Computed values

## diamond-cubic Ge (space group Fd-3m), carbon interstitial, net spin moment: 0 μB for charge 0, 1 μB for charge -1
HISS results
remark: the spin is unsure
mass-weighted lattice relaxation ΔQ between the 0 and -1 charge states: 8.98 amu^½ Å
maximum atomic displacement between charge states 0 and -1: 0.70 Å

## amorphous oxide of In and Zn in the atomic ratio 1:1, O atom (bonded to 2 In and 1 Zn; 3.73 Å from the defect) at an O vacancy holding one H (charge +1; as H on metal; the missing O was bonded to 4 In; nearest metals In at 2.1 Å, In at 2.2 Å, In at 2.2 Å, In at 2.4 Å and Zn at 3.5 Å)
r2SCAN results
remark: such values missed their lab check; a learned potential made the glass
C_Q(¹⁷O): -3.37 MHz
EFG asymmetry parameter η: 0.81

## gaseous Fe(CO)4(NH3)
PBE0-D3(BJ) results
dipole moment μ: 5.16 D
ε_HOMO: -6.35 eV
calculated ΔE_HOMO-LUMO: 4.77 eV
zero-point vibrational correction: 194.9 kJ mol⁻¹
standard molar entropy S°_m(298 K): 433 J/(mol K)
harmonic vibrational frequency of the most intense IR band: 2055 cm-1

## N/Ru(0001) with 15.9 N atoms nm⁻² adsorbed on the originally clean surface, reaction NH3(g) → N(surface) + 3/2 H2(g), in-plane supercell area: 0.76 nm2
r2SCAN+rVV10 results
remark: this method missed its lab check; a rebuilt layer, which a real surface needn't reach
cumulative average reaction energy up to this coverage, starting from zero: 0.82 eV

## near-interface O vacancy with both H and F added, for a-HfO2 on a-InGaZn4O7, a-HfO2 side of interface 1, d = 0.2 Å
HISS results
remark: one site in one model; not checked against measurements
binding energy (positive if bound) relative to a free H atom and a free F atom (charge 0 before and after): 8.89 eV

## P42/nmc ZrO2 containing 6.25 cation% Sn and non-compensating O vacancies on 1.56% of the O sublattice, zero stress, one Zr30Sn2O63 special quasirandom structure (SQS)
LDA results
remark: the same calculation in r2SCAN+rVV10 missed its lab check
energy relative to the polar o-phase (Pca2_1): 1.1 meV per formula unit

## (001) silicon with Hf0.5Zr0.5O2 over an interlayer of SiO2, Zr atom (bonded to 6 O at 1.98 to 2.39 Å; 3.7 Å into the amorphous Hf0.5Zr0.5O2 from the SiO2/Hf0.5Zr0.5O2 interface nearest the channel's lower face) in a stack
r2SCAN ΔSCF on HSE06 geometries results
remark: atoms' shifts narrowly missed their lab check; one small model of the interface; a final state kept from drawing electrons into an empty level
Zr 3d core-level shift with respect to the mean binding energy in the a-Hf0.5Zr0.5O2 interior: -0.25 eV

## Pca2₁ ZrO2 with 6.25% Ce on the cation sites, ε = -2% (biaxial), (111) film, Zr30Ce2O64 SQS supercell, uniform P reversal, spacer and polar layers trading places
HSE06 on r2SCAN+rVV10 geometries results
calculated band gap Eg (at the transition state): 4.16 eV

## the gas-phase reaction Pd(OAc)2 → Pd(OAc) + OAc
r2SCAN-D4//PBE0-D3(BJ) results
remark: not checked against measurements
bond-breaking enthalpy at 298 K: 345.0 kJ mol⁻¹

## bare W(110), reaction Mo(cht)(CO)3 → C10H7MoO3* + H* (by C-H scission; Mo(cht)(CO)3 = tricarbonyl(cycloheptatriene)molybdenum) at a full inhibitor layer of acetic acid (bound by AcOH → C2H3O2* + ½ H2; 7.4 per nm²), less one molecule per cell,, 1.48 nm² cell
r2SCAN+rVV10 results
remark: not checked against measurements; a lower path may exist
energy of the transition state with respect to the separated reactants: 2.73 eV
surface reaction barrier starting from the adsorbed state: 3.27 eV
shift of the transition-state energy by the inhibitor, inhibited less uninhibited surface, each at its best site: 8.84 eV

## CH3NC(CH3)NCH2/Ni(111)
detailed balance with unit sticking on r2SCAN+rVV10//rev-vdW-DF2 results
remark: the same calculation in rev-vdW-DF2 missed its lab check on binding energies
log10(k_des/s⁻¹) at 200 °C: -12.5
log10(k_des/s⁻¹) at 300 °C: -7.1
log10(k_des/s⁻¹) at 400 °C: -3.3

## a single H adatom on bare Si(100), with buckled dimers (p(2×2))
transition-state theory on HSE06//r2SCAN+rVV10 with r2SCAN+rVV10's prefactor results
remark: the same calculation in r2SCAN+rVV10 missed its lab check on barriers; the prefactor is assumed, and may be tenfold off
hop frequency per pathway in the second easiest direction at 25 °C: 2.7e-20 s⁻¹
hop frequency per pathway in the second easiest direction at 100 °C: 1e-13 s⁻¹
hop frequency per pathway in the second easiest direction at 250 °C: 3.3e-06 s⁻¹
hop frequency per pathway in the second easiest direction at 400 °C: 0.051 s⁻¹

## gas-phase dissociative electron attachment e⁻ + Sb(iPr)Cl2 → Sb(iPr)Cl + Cl⁻
r2SCAN-D4//ωB97X-D3(BJ) results
remark: not checked against measurements
thermodynamic threshold energy at 0 K: -0.09 eV

## Ag (space group Fm-3m), vanadium (V, which isn't a vacancy) on Ag's site
r2SCAN results
remark: the same calculation in PBEsol missed its lab check
elastic dipole P, with Pij = P δij (positive for expansion of the host): -0.5 eV

## pristine (100) surface of TiN, reaction Ru(tmm)(CO)3 → Ru(tmm)(CO)2* + CO* (Ru(tmm)(CO)3 = tricarbonyl(trimethylenemethane)ruthenium) at a full inhibitor layer of 1,2,4-triazole (bound by triazole → C2H2N3* + ½ H2; 5.6 per nm²), less one molecule per cell,, 1.78 nm² periodic slab model
r2SCAN+rVV10 results
remark: an unconfirmed saddle; its electronic state is in doubt
d(Ru–C) of the reacting pair at the TS: 2.58 Å
d(C–Ti) of the reacting pair at the TS: 3.49 Å

## amorphous oxide of In and Ga in the atomic ratio 3:1, O atom (bonded to 1 In and 2 Ga at 1.82 to 2.15 Å) (the higher in coupling of 2 such), quenched, defect-free, sample ID 4
r2SCAN with semicore states results
remark: such values missed their lab check; a learned potential made the glass
C_Q(¹⁷O): 5.83 MHz

## gaseous ReO(NH2)⁻, doublet, anion of: amidooxorhenium
B2GP-PLYP-D3(BJ)//ωB97X-D3(BJ) results
remark: a ground state's spin is unsure
electronic energy of the quartet relative to the doublet: 0.30 eV

## amorphous oxide with a metal composition of In:Ga:Zn = 4:1:1, O atom (bonded to 2 In and 1 Ga; 2.28 Å from the defect) at an O vacancy (charge +2; the missing O was bonded to 2 In, 1 Ga and 1 Zn; nearest metals Ga at 2.3 Å, In at 2.3 Å, In at 2.5 Å, Zn at 2.7 Å and In at 3.6 Å)
HSE06 on r2SCAN geometries results
remark: such values missed their lab check; a learned potential made the glass; includes a lasting rearrangement of the glass
C_Q(¹⁷O): 6.77 MHz

## Al/Co-terminated CoAl(110) with adsorbed CH3N(CH3)CH2CHN(CH3)CH3
rev-vdW-DF2 results
nearest-neighbour N_ads–Al_surf distance: 2.09 Å
nearest-neighbour C_ads–Co_surf distance: 2.06 Å
nearest-neighbour C_ads–Al_surf distance: 2.46 Å
nearest-neighbour H_ads–Co_surf distance: 1.70 Å
r_max(C–N), adsorbate-internal bonds: 1.53 Å
intramolecular C–H bond length of the adsorbed species: 1.19 Å

## Pd_2 cluster on the bare (0001) surface of θ-TaN with Ta as the outermost layer, most stable configuration found, no reaction with the surface
r2SCAN+rVV10 results
remark: this method missed its lab check; the program warned about an electronic state; the slab's magnetism may be an artefact
energy gain per atom on clustering of isolated adatoms (positive if clustering is favorable): 0.00 eV
energy cost of splitting off one atom as an isolated adatom: -0.01 eV
average binding energy per atom of the supported cluster, free-atom reference (positive = bound): 5.38 eV

## amorphous In-Ga-Zn oxide (In:Ga:Zn = 2:1:2), Zn atom (neighbours O at 1.92, 1.94, 2.01 and 2.04 Å; H at 1.75 Å; nearest metal Ga at 2.91 Å; 1.75 Å from the defect) at interstitial H (charge 0; as H on metal; nearest metals Zn at 1.7 Å, Zn at 1.8 Å, In at 2.9 Å, In at 3.3 Å and In at 3.5 Å)
LAK on r2SCAN geometries results
remark: a learned potential made the glass; the structure isn't a minimum in HSE06; the isotropic part lacks core polarization; this form is never the stable one in HSE06
isotropic HFCC of ⁶⁷Zn: -56.0 MHz
⁶⁷Zn HFC tensor principal value of least magnitude: -37.4 MHz
intermediate-magnitude principal component of the zinc-67 hyperfine interaction: -52.6 MHz
zinc-67 principal hyperfine parameter A of largest magnitude: -77.9 MHz

## β-N4Si3, arsenic substitutional on silicon, net spin moment: 0 μB for charge -1, 1 μB for charge -2
DD-r2SCAN + one-dimensional multiphonon theory with HSE06 coupling results
remark: it has rearranged away from the named sites; one charge is never the lowest (negative U); the carrier changes its orbital on the way; from an extrapolated curve; depends on where the coupling is taken; such values missed their lab check badly, and real capture can be far faster
direct non-radiative multiphonon capture cross-section for electrons at room temperature, defect initially in charge state -1: 3.5e-18 cm²

## zinc-blende GaAs (space group F-43m), Mn on Ga's site, in its lowest form at each charge
DD-r2SCAN results
V_rel (q = 0): 3.5 Å³
rate of change of formation energy with (001) in-plane biaxial tensile strain at charge 0: -19 meV/%
rate of change of the formation energy with uniaxial-stress tensile strain along [110], q = 0, lowest value over orientations: -32 meV/%
strain sensitivity of the defect formation energy under [110] uniaxial tensile stress, signed maximum over orientations (q = 0): 13 meV/%

## borophosphosilicate glass with three B and two P to 14 Si (modelled as Si28B6P4O75), reaction B-O + H2 → B-H + H-O of one molecule with one B-O bond, at one 1.35 Å bond picked for a low transition state, with the attacked B bonded to 3 O, and the leaving O to 1 B and 1 Si at an angle of 134° to the bond
r2SCAN+rVV10 results
remark: not checked against measurements; the glass is a bond-switching model
encounter complex energy relative to the infinitely separated molecule and glass: 0.13 eV

## reaction Pt(MeCp)(CH3)* → Pt(MeCp)* + CH3* on Pt(111)
harmonic transition-state theory on rev-vdW-DF2 results
remark: this method missed its lab check on barriers
log10 of the forward rate constant in s⁻¹ at 200 °C: 6.9
log10 of the forward rate constant in s⁻¹ at 300 °C: 8.0
log10 of the forward rate constant in s⁻¹ at 400 °C: 8.7
log10 kb (s⁻¹ per site, unit coverages) at 300 °C: 6.0

## amorphous oxide of In and Zn in the atomic ratio 1:5, Zn atom (bonded to 4 O; to 5 O without the defect; 2.55 Å from the defect) at an O vacancy (charge +2; the missing O was bonded to 3 In and 2 Zn; nearest metals In at 2.5 Å, In at 2.5 Å, Zn at 2.5 Å, In at 2.6 Å and Zn at 2.7 Å)
r2SCAN results
remark: such values missed their lab check; a learned potential made the glass
⁶⁷Zn C_Q: 15.4 MHz
EFG asymmetry parameter η: 0.25

## CoSi (space group P2_13), freestanding 0.76-nm-thick (111)-oriented thin film, Co-terminated upper face with the next Si layer 0.71 Å below the cut, dissimilar lower face, 12 atomic layers
r2SCAN results
remark: not checked against measurements; magnetic here, unlike the bulk, perhaps spuriously
energy per atom relative to the bulk crystal at 0 K: 0.405 eV atom⁻¹
effective surface energy γ_eff at 0 K (excess energy per nominal area): 2.34 J m-2

## CH2C(O)CHC(CH)O/Mo(111)
RPBE//rev-vdW-DF2 results
remark: the same calculation in rev-vdW-DF2 missed its lab check
formation energy E_f with respect to gaseous CH4, H2O and H2: 5.59 eV

## AsBr2⁻ + F dissociation channel of electron attachment to an isolated AsFBr2 molecule
CCSD(T)//ωB97X-D3(BJ) results
remark: not checked against measurements; a ground state's spin is unsure
thermodynamic threshold energy at 0 K: 2.50 eV

## amorphous indium gallium zinc oxide (In:Ga:Zn = 1:2:1 in atomic ratio) with interstitial hydrogen, realization no. 2 of the 171-atom cell, electron chemical potential at the CBM, atomic reference ½H2
HSE06 results
remark: a learned potential made the glass; not checked against measurements; includes a lasting rearrangement of the glass
ΔEf of OH adjacent to two trapped electrons at its lowest-energy site (q = -1): -0.09 eV

## a-HfO2 with an OH site density of 6.7 sites/nm², reaction HCOOH → O2CH* + H* (by O-H scission), supercell area 1.19 nm², p_gas = 10 Pa
transition-state theory on r2SCAN+rVV10 results
remark: this method missed its lab check on sticking probabilities; one patch of a glass that a learned potential made; the saddle may be that of another motion; with estimated vibrations
lg(A/s⁻¹) for the forward reaction of the adsorbed reactant, T = 250 °C: 13.0
log10 of the rate constant from the adsorbed state in s⁻¹ at 250 °C: 9.1

## trigonal FOY, carbon substitutional on yttrium
HSE06 results
C–O nearest-neighbour bond length for charge +1: 1.27 Å
C dopant offset from the lattice site at q = +1: 1.27 Å
C–O nearest-neighbour bond length for charge -1: 1.32 Å
C dopant offset from the lattice site at q = -1: 1.53 Å
C–O nearest-neighbour bond length for charge -3: 1.27 Å
C dopant offset from the lattice site at q = -3: 1.95 Å